Computed values

Formula; Space group; Case; Method; Remark; Result; lab value
wurtzite BeO; -; +3.6% biaxial strain in (0001), no Poisson relaxation; GW (G0W0 from PBE); -; computed band gap 9.26 eV; unstrained BeO (wurtzite, P63mc): band gap 10.59 eV
TaNbO4; Cmmm, orthorhombic; under 12 GPa pressure; DFT (PBEsol); -; computed band gap 0.00 eV; -
ScSnSe2I; I-4m2, tetragonal; +1% [001] uniaxial strain; revPBE; -; volume 35.5 Å³/atom; -
ScGe2SbSe5; P3m1, trigonal; -; r²SCAN+rVV10; -; energy of formation -0.68 eV/atom; -
InGa3N3Sb; P3m1, trigonal; ε_biax = -0.8% in the (0001) plane; DFT-LDA; -; "density of states within about 0.2 eV of the Fermi level 0.123 states/eV per atom; energy relative to the unstrained cell 2.005 meV/atom; mean in-plane stress, positive in tension -2.711 GPa"; -
InAlAsSb; R3m, rhombohedral; under 0.5 GPa pressure; DFT (PBE); -; volume 29.3 Å³/atom; -
Fe4AsP; P4mm, tetragonal; ε_biax = -2.4% in the (001) plane; DFT (PBEsol); -; volume 11.2 Å³/atom; -
WMoSe4; -; sheet, uniaxial strain of +1.5% in the sheet plane, transverse to the shortest primitive vector; DFT (PBE); -; transverse strain in the plane -0.293 %; -
LiInO2; R-3m; -; DFT-LDA; doubtful: it includes the strain energy of another functional's geometry; energy of formation -1.87 eV/atom; -
NbP; I41md, tetragonal; -3% biaxial strain in (001), no Poisson relaxation; r2SCAN meta-GGA; -; "energy relative to the unstrained cell 48.88 meV/atom; mean in-plane stress, positive in tension -17.06 GPa"; -
Sc2O3; P-3m1; -; MS2; -; computed band gap 3.92 eV; Sc2O3 (Ia-3): band gap 6.0 eV (approximate)
In2AlP3; P3m1, trigonal; ε_biax = -1% in the (11-20) plane; DFT (PBE); -; "lattice constant a 4.079 Å; lattice constant c 9.968 Å; density 4.007 g/cm³; mean distance to the nearest neighbour 2.458 Å; shortest distance from In to its first shell of neighbours 2.528 Å; longest distance from In to its first shell of neighbours 2.570 Å"; -
cubic BaTiO3; Pm-3m, cubic; ε_biax = -1.2% in the (111) plane; rSCAN; -; "energy relative to the unstrained cell 5.247 meV/atom; mean in-plane stress, positive in tension -5.174 GPa"; -
InGa2As2Bi; P3m1; on the lattice of InGa2As2Sb; WC; -; density of states within about 0.2 eV of the Fermi level 0.159 states/eV per atom; -
CaCuHfO4; I4mm, tetragonal; -; DFT (PBEsol); -; "density 7.184 g/cm³; mean distance to the nearest neighbour 2.028 Å; lattice constant a 3.741 Å; lattice constant c 11.43 Å"; -
Mn; Fm-3m; -; DFT (PBEsol); -; "density of states within about 0.2 eV of the Fermi level 1.442 states/eV per atom; mean Fermi velocity 4.149 10⁵ m/s; shear modulus (Hill average) 138.1 GPa; Young's modulus (Hill average) 360.7 GPa; elastic constant C11 424.9 GPa; elastic constant C12 253.4 GPa"; "Mn (cubic): Young's modulus 201 GPa; Mn (α, I-43m): shear modulus 79.5 GPa"